According to G0W0@r²SCAN, trigonal Mo2Be2Mg3N6 [P-3m1] (start: r²SCAN) has a minimum direct gap from r²SCAN-based G₀W₀ of 2.49 eV and an Eg,dir − Eg (G0W0 on r2SCAN) of 1.06 eV. According to r²SCAN+U, Cu6Ge5O14(CO4) [P1] has a max. atomic moment of 0.70 μ_B, a saturation magnetisation μ_0M_s of 0.00 T and an energy gain of the FM state over the most stable alternative spin configuration of -27 meV per magnetic atom. At the G0W0@r²SCAN level, orthorhombic CaO3 [Aea2] shows a one-shot GW band gap of 6.00 eV. At the r²SCAN0 level, tetragonal ScBa26O26N [I4mm] shows an E_form of -2.69 eV/atom. According to r2SCAN, the (100) surface of PbIn16Se7S16 [C2] has a surface energy of 0.34 J/m^2. At the r2SCAN level, cubic Cu7SrO12 [Im-3] shows a shear modulus G of 78 GPa and a Young's modulus (Y) of 206 GPa. According to r²SCAN+rVV10, chalcopyrite AgGaS2 [I-42d] has a shear modulus G of 18 GPa and a Young's modulus (Y) of 51 GPa. In experiments on it, the shear modulus is 19 GPa and the Young's modulus is 52 GPa. At the r²SCAN+rVV10 level, the (10-10) surface of MoB4 [P63/mmc] shows a surface energy of 3.18 J/m^2. At the r2SCAN level, a (10-11)-oriented rhombohedral Os3ReScHo surface [R3m] shows a surface energy of 2.35 J/m^2. According to GW (G0W0@r²SCAN), hexagonal hafnium dichloride [P63/mmc] (start: r²SCAN) has a calculated band-gap energy of 1.51 eV. At the r2SCAN level, Ba3Ca4H12BrCl [P-6] shows an E_form of -0.92 eV/atom. At the rev-vdW-DF2 level, trigonal Bi2SeS2 [P321] shows a net magnetic moment μ of 0.00 μ_B/atom. According to RPBE, a (110)-oriented tetragonal Nb4TaS4 surface [I4/m] has a RPBE ΔE_ads(*H) of 0.03 eV. At the HSE06 level, orthorhombic WZnNa4N4 [I222] shows a calculated band-gap energy of 2.76 eV. According to r²SCANh, trigonal Ge4Si4B9As8N9 [P3m1] has an atomic volume of 17.2 Å³/atom. According to r2SCAN, orthorhombic ZnCu22Yb6 [Immm] has an atomic volume of 15.0 Å³/atom.